DFT results

Calculations on HfNbVN3 in P312 with PBEsol (remark: without LO-TO splitting) yield a maximum zone-center phonon frequency (no LO-TO splitting) of 628 1/cm. With RS-DDH, we obtain for BaCdS2 in #166 a calculated direct band gap of 4.338 eV. With r2SCAN, we obtain for Hf2TaSi6 in C222 a resistivity ρ at 300 K of 13.7 uOhm cm. With r2SCAN, we obtain for B4N2PAs in #156 (remark: without LO-TO splitting) a maximum zone-center phonon frequency (no LO-TO splitting) of 1002 1/cm. Calculations on SrCa3Ru4P4 in I4mm with r2SCAN+SOC yield a density of states within about 0.4 eV of the Fermi energy of 0.513 states/eV per atom. Calculations on PdNi2Zn in #123 with HSE03 yield a density of states within about 0.2 eV of the Fermi energy of 0.275 states/eV per atom, a spin polarization near the Fermi level of -36.37 % and a largest local magnetic moment (spin contribution) of 0.919 Bohr magnetons. Calculations on VMo2SiC4 in #156 with r2SCAN+SOC yield a V/N of 11.8 Å3/atom. With PET-OMat-S (machine-learned potential), we obtain for BaLaS2F in #129 (+0.5% biaxial strain in the (100) plane) a strain energy E_s of 0.404 meV/atom and a ⟨σ_∥⟩ (tension positive) of 0.472 GPa.